First-principles data

Compound & Symmetry & System & Method & Nearest-neighbor W-O distance (charge state +2) [Å] & W displacement from the ideal lattice site, charge state +2 [Å] & Nearest-neighbor W-O distance (charge state +1) [Å] & W displacement from the ideal lattice site, charge state +1 [Å] & Nearest-neighbor W-O distance (charge state 0) [Å] & W displacement from the ideal lattice site, charge state 0 [Å] \\
\hline
HfZrO4 & P21 & W on Zr's site, an ordered alloy & HSE06 & 1.81 & 0.04 & 1.93 & 0.04 & 2.03 & 0.06 \\